formula & space group & functional & remark & highest zone-center phonon [cm-1] \\
\hline
GaBP2 & P3m1 & PBEsol & without LO-TO splitting & 707 \\